Computed values

Lu₂Mn₃NiSn₄ (No. 21)
functional: MACE-MPA-0 (machine-learned potential)
formation energy per atom: -0.16 eV per atom

Si₂Ti₂V (No. 127), +0.5% uniaxial strain along [110]
functional: BEEF-vdW
density of states within about 0.2 eV of the Fermi energy: 0.569 states/eV per atom
ΔE vs. the undeformed cell: 0.305 meV per atom
uniaxial stress σ (positive in tension): 1.306 GPa

Tl2SnCd2Te4 (C2/m)
functional: HSE
computed direct gap E_g,dir: 1.509 eV

PbSSeSn (No. 10), -1% uniaxial strain along [100]
functional: GGA-PBEsol
mean atomic volume: 25.9 Å³ per atom

Al₂As₅In₃ (No. 119)
functional: MACE-MPA-0 (machine-learned potential)
mean atomic volume: 26.9 Å³ per atom

Al₂S₃ (No. 9)
functional: SOGGA
largest normal-mode wavenumber at the simulation cell's Brillouin-zone center: 500.6 cm⁻¹

FeNi₄ (No. 71)
functional: AM05
density of states within about 0.2 eV of the Fermi energy: 1.228 states/eV per atom
spin polarization ratio near the Fermi energy: -73.20 %
maximum local spin moment: 2.676 Bohr magnetons

Al₂In₄MgSr₄Zn (No. 1)
functional: vdW-DF3-opt2
formation energy per atom: -0.40 eV per atom

B₃P₂Sb (No. 44), +3.6% uniaxial strain along [100], other dimensions held
functional: GGA-PBEsol
average nearest-neighbor distance: 2.006 Å
shortest B nearest-neighbour distance: 1.958 Å
distance from boron to the furthest atom in its first coordination sphere: 2.225 Å

Ba₂H₅Ir (No. 107)
functional: GGA-PBEsol
second-order elastic constant C33: 73.51 GPa
second-order elastic constant C44: 15.34 GPa
ν_VRH: 0.296
aggregate compressional wave velocity V_P: 3.208 km s⁻¹
polycrystalline transverse sound velocity: 1.725 km s⁻¹
Θ_D (elastic): 228.4 K

LiCdSb (P63mc)
functional: PET-OMat-S (machine-learned potential)
formation energy per atom: -0.34 eV per atom

SrCu2In2 (I4/mmm)
functional: AM05
density of states within about 0.2 eV of the Fermi energy: 0.496 states/eV per atom

Ag₂AuO₄TiTl (No. 111)
functional: r²SCAN
electron band mass: 0.67 m0

NaORb₅STe (No. 99)
functional: HISS
remark: doubtful
reciprocal of the direction-averaged inverse hole effective mass: 2.286 m0

Ti2CoGa (F-43m)
functional: OFR2
formation energy per atom: -0.31 eV per atom

ScInAl2O6 (P-3m1)
functional: LDA (VWN)
electron band mass: 0.44 m0